DFT-r2SCAN run on La4Ag3Zn2 [P-3m1] finished: formation energy = -0.23 eV/atom
r²SCAN+rVV10 run on InCuY2Se4 [Cmcm] finished: mean electron effective mass = 0.60 m_e
DFT-r2SCAN run on Cr2BiCsO8 [P-3] finished: nearest neighbours (Cr–O) = 1.60 Å, nearest neighbours (Bi–O) = 2.31 Å, nearest neighbours (Cs–O) = 3.26 Å
DFT-r2SCAN run on CoMg2Y2 [C2/c] finished: mean Bader charge (Y) = 1.04 e, mean Bader charge (Mg) = 0.44 e, mean Bader charge (Co) = -2.96 e
DFT-r2SCAN run on Zn2AgPt3 [P4/mmm] finished: calculated band gap with spin-orbit coupling = 0.00 eV
DFT-HSE06 run on RbPbCuF6 [Imma] finished: calculated least direct gap = 1.53 eV, calculated band gap with spin-orbit coupling = 1.52 eV
DFT-r2SCAN run on Cu2Au6Ge [C2/m] finished: plasma frequency = 6.27 eV, rms Fermi velocity = 8.93 ×10⁵ m/s, resistivity times mean free path = 11.8 ×10⁻¹⁶ Ω m², lowest plasma frequency = 5.91 eV, highest plasma frequency = 6.64 eV, resistivity times mean free path along best axis = 11.2 ×10⁻¹⁶ Ω m²
DFT-r2SCAN run on Ti3ZrAs4 [P3m1] finished: mean Bader basin volume (Zr) = 14.3 Å³, mean Bader basin volume (Ti) = 10.4 Å³, mean Bader basin volume (As) = 24.8 Å³
DFT-r2SCAN run on Ru2Sb2O7 [Fd-3m] finished: distance to the next valence band = 0.00 eV
r²SCAN+rVV10 run on damaraite (Pb3O3HCl) finished: electrons per atom (filled shells, H 1s) = 0.3, band centre from the valence band top (filled shells, H 1s) = -5.83 eV, electrons per atom (filled shells, Cl 3p) = 5.5, band centre from the valence band top (filled shells, Cl 3p) = -1.96 eV
DFT-r2SCAN run on Al3Au2PtZrHf2 [Amm2] finished: colour CIELAB (L*) = 76, colour CIELAB (a*) = 0.00, colour CIELAB (b*) = 1, colour CIELAB (C*) = 1
DFT-HSE06 run on C28H18N4O4S4 [P-1] finished: calculated least direct gap = 2.06 eV, calculated band gap with spin-orbit coupling = 1.89 eV
DFT-HSE06 run on Na3Y2PuS6 [C2/m] finished: calculated least direct gap = 2.77 eV
r²SCAN+rVV10 run on GdZnInSe3 [Cmcm] finished: formation energy = -1.22 eV/atom
DFT-r2SCAN run on MnAlGe [Amm2] finished: field gradient Vzz (Mn) = -5.80 ×10²¹ V/m², field gradient's asymmetry (Mn) = 0.06, quadrupole coupling size (Mn) = 46.2 MHz, highest NQR line (Mn) = 13.9 MHz
DFT-r2SCAN run on CmBN2 [R-3c] finished: distance to the next valence band of its spin = 0.00 eV
DFT-r2SCAN run on D022 Pd3Ta [I4/mmm] finished: electrons per atom (filled shells, Ta 5d) = 3.7, band centre from the Fermi level (filled shells, Ta 5d) = -3.26 eV, electrons per atom (filled shells, Pd 4d) = 9.2, band centre from the Fermi level (filled shells, Pd 4d) = -3.63 eV
DFT-r2SCAN run on InZn2Pd [P6_3/mmc] finished: electrons per atom (filled shells, In 5p) = 2.7, band centre from the Fermi level (filled shells, In 5p) = -3.46 eV
DFT-r2SCAN run on Zn8CuPd2 [P-1] finished: width of hyperbolic range = 0.00 eV, mean interband ε2 from 800 to 2500 nm = 33
DFT-r2SCAN run on β-PaH3 finished: unscreened plasma energy of free electrons = 2.22 eV, lowest plasmon = 16.13 eV, sunlight absorbed by an opaque piece = 54 %, daylight through a 10 nm film = 52 %, mean interband ε2 from 800 to 2500 nm = 22
DFT-r2SCAN run on Co4BaAs12 [Im-3] finished: bulk modulus = 111 GPa
r²SCAN+rVV10 run on Cs2SiBr6 [Fm-3m] finished: formation energy = -1.40 eV/atom
DFT-r2SCAN run on NaCd4P3 [R-3m] finished: shear modulus = 24.8 GPa, Young's modulus = 63.1 GPa, Poisson ratio = 0.27, density = 5.15 g/cm³, hydrostatic bulk modulus = 42.7 GPa, universal anisotropy index = 0.61
DFT-r2SCAN run on Pt7Sc3Si4 [C2/m] finished: reflectance (450 nm) = 48 %, reflectance (550 nm) = 49 %, reflectance (633 nm) = 48 %, reflectance (650 nm) = 48 %